{"formula": "Th solute at the Σ7(321)[-111] STGB of fcc Ir", "case": "solute replacing Ir at 2.5 Å from the GB plane, coverage of 1 atom per 0.83 nm²", "xc": "r2SCAN", "remark": "this method missed its lab check", "dopant or impurity segregation energy, bulk Ir substitutional site as zero (negative if trapped) [eV]": -1.08}